Calculated properties

Q: What does DFT-r2SCAN give for a substitutional Mg impurity at the Li site in LiB6C (Amm2) (substitution level 1/8)?
A: The cell parameter a is 4.707 angstrom, the lattice constant b is 8.999 angstrom, the c-axis lattice parameter is 5.640 angstrom, the mean dopant–neighbour distance over the 12 closest atoms is 2.403 angstrom and the volumetric strain based on volume per atom is 0.509 %.

Task: estimate the DFT (LDA) result for the (10-10) face of Y3Pt2AgIn3 (P-62m) (6.7-Å-thick slab).
Answer: DOS within ~0.2 eV of EF 0.886 states/eV per atom

Task: estimate the r²SCAN+rVV10 result for Sc3Hf3MnTeSe (P-6).
Answer: total magnetic moment per atom 0.31 μ_B/atom

Task: estimate the PBEsol+DMFT result for the (11-20) surface of Tl2MnSnCl6 (R-3) (7.4 Å film) (remark: not the ground state).
Answer: calculated energy band gap 3.88 eV

Task: estimate the DFT-PBEsol result for barium orthothiosilicate (Ba2SiS4) (Ama2).
Answer: V/N 27.4 A^3/atom

Task: estimate the DFT-HSE06 result for a substitutional vanadium impurity at the Ti site in TiAlN (I-4m2) (substitution level 1/10) (remark: doubtful: the cell isn't fully relaxed).
Answer: DOS within ~0.4 eV of EF 0.302 states/eV per atom

Task: estimate the GFN1-xTB (tight binding) result for W3Se5Te (Cm) (remark: doubtful: it relaxed to a cell whose proportions differ from the given one's by over 8%).
Answer: reciprocal of the direction-averaged inverse hole effective mass 0.898 m0

Task: estimate the DFT-PBEsol result for the neutral Mn vacancy in NaCuMnSe2 (Cm) (30-atom cell, chemical potentials of the pure elements).
Answer: defect formation enthalpy ΔHf 0.55 eV

Task: estimate the DFT-HSE06 result for a neutral Ni-on-Zr antisite in ZrNi5As (P4/mmm) (28-atom cell, chemical potentials of the pure elements) (remark: doubtful: it includes the strain energy of another functional's geometry).
Answer: defect formation enthalpy ΔHf 1.85 eV

Q: What does BLYP give for the (110) face of YPt2Ge (Pnma) (7.6-Å-thick slab) (remark: doubtful: it includes the strain energy of another functional's geometry)?
A: The surface energy σ is 0.74 J/m2.

Task: estimate the MACE-MPA-0 (machine-learned potential) result for a substitutional Bi impurity at the Nb site (site 1 of 2) in HfZrNb2N4 (P3m1) (substitution level 1/8).
Answer: energy of substitution 6.19 eV

Task: estimate the DFT-r2SCAN result for the (001) surface of RuBiO4 (P21/c) (3.7 Å film) (remark: doubtful).
Answer: DOS within ~0.2 eV of EF 0.383 states/eV per atom

Task: estimate the vdW-DF2 result for Mo substituting for Ti in Ti3IrPdIn3 (P-6) (1 in 9) (remark: doubtful: it includes the strain energy of another functional's geometry).
Answer: energy of substitution 1.47 eV

Task: estimate the TASK result for a (110)-oriented slab of Rb2TeO2F4 (~10 Å thick ({10-10} of the parent hexagonal lattice), outermost Rb replaced by Cs).
Answer: electron affinity χ 0.98 eV

Task: estimate the DFT-HSE06 result for a substitutional Te impurity at the As site (site 4 of 4) in In7GaAs4Sb4 (Pm) (substitution level 1/8).
Answer: calculated HOMO-LUMO energy gap ΔEHL 0.000 eV

Q: What does DFT (LDA) give for Mg7CuO8 (P4/mmm) (remark: doubtful: a missing or small moment may come from starting with too little spin, or none)?
A: The DOS within ~0.4 eV of EF is 0.141 states/eV per atom.